Simulation summary

amorphous InGaZnO4 (cooled at 270 K/ps), O atom (bonded to 4 Zn at 1.91 to 2.08 Å), defect-free, quenched sample 2
functional: LAK on r2SCAN geometries
remark: such values missed their lab check; a learned potential made the glass
electric quadrupole coupling constant C_Q of the O-17 nucleus: 2.74 MHz